1. CsFePuCl6 (C2): r²SCAN+U+rVV10 electron density of states mass 15 m_e, effective density of conduction states at 300 K 1.5e+21 per cm³, distance to the next conduction band of its spin 0.01 eV, distance to the conduction bottom of the other spin 1.69 eV, hole density of states mass 22 m_e, effective density of valence states at 300 K 2.6e+21 per cm³
2. tin ditelluride (I-42d): r²SCAN+rVV10 electron density of states mass 0.61 m_e, effective density of conduction states at 300 K 1.2e+19 per cm³, distance to the next conduction band 0.00 eV, hole mass 0.54 m_e, hole density of states mass 0.61 m_e, effective density of valence states at 300 K 1.2e+19 per cm³